Simulation summary

At the DFT (r2SCAN) level, Nb14WMn (space group P4/mmm) (remark: metallic, and in good metals electrons carry most of the heat) shows a bulk modulus divided by modulus of rigidity of 4.17, a longitudinal sound velocity of 4.95 km/s, a shear-wave speed c_s of 2.11 km/s, a Debye sound velocity v_D of 2.39 km/s, a Debye temperature (Θ_D) of 273 K and a κ_min of 0.75 W/(m K).

At the DFT (r2SCAN) level, ScRuPtAl (space group Pmmm) (remark: metallic, and in good metals electrons carry most of the heat) shows a bulk modulus divided by modulus of rigidity of 2.04, a longitudinal sound velocity of 5.49 km/s, a shear-wave speed c_s of 2.99 km/s, a Debye sound velocity v_D of 3.33 km/s, a Debye temperature (Θ_D) of 401 K and a κ_min of 1.0 W/(m K).

At the DFT (r2SCAN) level, Ni4GaGe3 (space group Cm) (remark: metallic, and in good metals electrons carry most of the heat) shows a bulk modulus divided by modulus of rigidity of 2.21, a longitudinal sound velocity of 5.48 km/s, a shear-wave speed c_s of 2.91 km/s, a Debye sound velocity v_D of 3.25 km/s, a Debye temperature (Θ_D) of 410 K and a κ_min of 1.1 W/(m K).

At the DFT (r2SCAN) level, ThP2 (space group Pnma) (remark: metallic, and in good metals electrons carry most of the heat) shows a bulk modulus divided by modulus of rigidity of 1.76, a longitudinal sound velocity of 4.96 km/s, a shear-wave speed c_s of 2.82 km/s, a Debye sound velocity v_D of 3.13 km/s, a Debye temperature (Θ_D) of 333 K and a κ_min of 0.75 W/(m K).

At the DFT (r2SCAN) level, MnRhIr4 (space group C2/m) (remark: metallic, and in good metals electrons carry most of the heat) shows a bulk modulus divided by modulus of rigidity of 1.67, a longitudinal sound velocity of 5.42 km/s, a shear-wave speed c_s of 3.12 km/s, a Debye sound velocity v_D of 3.47 km/s, a Debye temperature (Θ_D) of 429 K and a κ_min of 1.1 W/(m K).

According to DFT (r2SCAN), LaY3 (space group Cmmm) (remark: metallic, and in good metals electrons carry most of the heat) has a bulk modulus divided by modulus of rigidity of 1.36, a longitudinal sound velocity of 3.41 km/s, a shear-wave speed c_s of 2.08 km/s, a Debye sound velocity v_D of 2.29 km/s, a Debye temperature (Θ_D) of 210 K and a κ_min of 0.40 W/(m K).

At the DFT (r2SCAN) level, Y2Pd4CuGa3 (space group P-4m2) (remark: metallic, and in good metals electrons carry most of the heat) shows a bulk modulus divided by modulus of rigidity of 4.80, a longitudinal sound velocity of 4.35 km/s, a shear-wave speed c_s of 1.76 km/s, a Debye sound velocity v_D of 1.99 km/s, a Debye temperature (Θ_D) of 226 K and a κ_min of 0.64 W/(m K).

According to DFT (r2SCAN), Rh5Ir3 (space group P4/mmm) (remark: metallic, and in good metals electrons carry most of the heat) has a bulk modulus divided by modulus of rigidity of 1.67, a longitudinal sound velocity of 5.91 km/s, a shear-wave speed c_s of 3.41 km/s, a Debye sound velocity v_D of 3.79 km/s, a Debye temperature (Θ_D) of 469 K and a κ_min of 1.2 W/(m K).